First-principles data

Compound & Symmetry & System & Method & Relative permittivity ε$_r$ (static, AMSET input) & Effective energy of the polar optical phonons [meV] \\
\hline
Mg2SeS & R-3m & temperature: 600, bands: hse06, carriers: electrons, doping: 19 & phonons at Γ and the response to a field (r²SCAN+rVV10) & 15.3 & 45 \\
Bi$_2$SeS$_2$ & R$\bar{3}$m & - & phonons at Γ and the response to a field (r²SCAN+rVV10) & 58.1 & 26 \\
K$_2$TeSe$_3$ & P2$_1$/c & - & phonons at Γ and the response to a field (r²SCAN+rVV10) & 6.6 & 17 \\
Cu$_2$CdSiSe$_4$ & I$\bar{4}$2m & temperature: 300, bands: hse06, carriers: holes, doping: 19 & phonons at Γ and the response to a field (r²SCAN) & 11.2 & 22 \\
Ba$_4$Bi$_2$O & I4mm & - & phonons at Γ and the response to a field (r²SCAN) & 23.3 & 18 \\
CaZn$_2$P$_2$ & P$\bar{3}$m1 & temperature: 600, bands: hse06, carriers: holes, doping: 19 & phonons at Γ and the response to a field (r²SCAN) & 17.5 & 41 \\
Sr$_3$Co(CN)$_3$ & P6$_3$/m & - & phonons at Γ and the response to a field (r²SCAN) & 11.9 & 37 \\
Be$_2$SnGeSb$_4$ & I$\bar{4}$ & - & phonons at Γ and the response to a field (r²SCAN) & 15.2 & 17 \\
Mg$_3$SeS$_2$ & P$\bar{3}$m1 & temperature: 600, bands: hse06, carriers: holes, doping: 19 & phonons at Γ and the response to a field (r²SCAN) & 15.5 & 46 \\
NaInSn2 & P212121 & - & phonons at Γ and the response to a field (r²SCAN+rVV10) & 26.4 & 11 \\
hexagonal zinc metatitanate & - & - & phonons at Γ and the response to a field (r²SCAN) & 24.4 & 74 \\
CaAg$_2$S$_2$ & P$\bar{3}$m1 & - & phonons at Γ and the response to a field (r²SCAN+rVV10) & 13.6 & 33 \\
double perovskite lanthanum magnesium titanate & - & - & phonons at Γ and the response to a field (r²SCAN+U) & 31.0 & 65 \\
Ba$_3$GaN$_3$ & P6$_3$/m & - & phonons at Γ and the response to a field (r²SCAN) & 19.0 & 40 \\
MgCd$_7$O$_8$ & P3m1 & - & phonons at Γ and the response to a field (r²SCAN) & 10.5 & 56 \\
In$_4$AsP$_3$ & Amm2 & - & phonons at Γ and the response to a field (r²SCAN+rVV10) & 13.2 & 39 \\
Cs$_2$Te$_3$ & Cmc2$_1$ & - & phonons at Γ and the response to a field (r²SCAN+rVV10) & 10.4 & 12 \\
ZnSc2O4 & Fd-3m & - & phonons at Γ and the response to a field (r²SCAN+rVV10) & 15.1 & 78 \\
BiIrS & P2$_1$3 & - & phonons at Γ and the response to a field (r²SCAN) & 25.8 & 20 \\
Mg2SnSiP4 & I-4 & - & phonons at Γ and the response to a field (r²SCAN) & 10.5 & 47 \\
Lu$_2$SeS$_2$ & Immm & - & phonons at Γ and the response to a field (r²SCAN+rVV10) & 13.7 & 32 \\
Rb$_2$Sn$_2$O$_3$ & I2$_1$3 & - & phonons at Γ and the response to a field (r²SCAN+rVV10) & 8.0 & 42 \\
Mg2Ni3O8 & C2/m & - & phonons at Γ and the response to a field (r²SCAN+U) & 11.6 & 63 \\
Zn$_2$PbSiAs$_4$ & I$\bar{4}$ & - & phonons at Γ and the response to a field (r²SCAN) & 18.9 & 22 \\
AgGaTeSe & I2$_1$2$_1$2$_1$ & - & phonons at Γ and the response to a field (r²SCAN+rVV10) & 11.4 & 22 \\
LiCaAs & Pnma & - & phonons at Γ and the response to a field (r²SCAN) & 16.5 & 31 \\
diberyllium carbide (Be$_2$C) & Fm$\bar{3}$m & - & phonons at Γ and the response to a field (r²SCAN+rVV10) & 14.4 & 119 \\
PbIn$_2$S$_4$ & Pnma & - & phonons at Γ and the response to a field (r²SCAN+rVV10) & 57.0 & 25 \\
Cu$_2$ZnSiTeSe$_3$ & Cm & - & phonons at Γ and the response to a field (r²SCAN+rVV10) & 11.2 & 28 \\
cubic trihafnium tetranitride & I$\bar{4}$3d & - & phonons at Γ and the response to a field (r²SCAN) & 41.0 & 74 \\
cubic BaSnO3 & Pm-3m & - & phonons at Γ and the response to a field (r²SCAN+rVV10) & 17.6 & 57 \\
Nb$_2$Pd$_3$Se$_8$ & Pbam & - & phonons at Γ and the response to a field (r²SCAN+rVV10) & 16.4 & 17 \\